Simulation summary

rhombohedral Pd5Ge (#155) by PET-OMat-S (machine-learned potential) → formation energy -0.24 eV/atom
monoclinic SrGe2Cl6 (#12) by HSE (remark: doubtful: it includes the strain energy of another functional's geometry) → formation energy -1.33 eV/atom
GaAlP2 (R3m) by HSE (remark: doubtful: it includes the strain energy of another functional's geometry) → formation energy -0.62 eV/atom
rhombohedral LiOsF6 (#148) by LAK (remark: doubtful: it includes the strain energy of another functional's geometry) → formation energy -2.46 eV/atom
trigonal Zr4Si2CN (#164) by r²SCAN → formation energy -1.06 eV/atom
Ga4PBi3 (R3m) by HSE (remark: doubtful: it includes the strain energy of another functional's geometry) → formation energy -0.06 eV/atom
Mg4CdZnO6 (C2/m) by r2SCAN+D3(BJ)-ATM → formation energy -2.45 eV/atom
rhombohedral ordered In0.4Ga0.4Al0.2N (#160) by PET-OMat-S (machine-learned potential) → formation energy -0.39 eV/atom
TiVAs (P4/nmm) by LDA → formation energy -0.47 eV/atom
Ba2Ga4Te3Se5 (Pm) by BEEF-vdW → formation energy -1.00 eV/atom
tetragonal Cu3AsS4 (#121) by r2SCAN+SOC (remark: doubtful: it includes the strain energy of another functional's geometry) → formation energy -0.31 eV/atom; vs experiment: Cu3AsS4 (enargite, Pmn21): formation enthalpy -179 kJ/mol (298.15 K)
orthorhombic YGaTe3 (#36) by BEEF-vdW → formation energy -0.86 eV/atom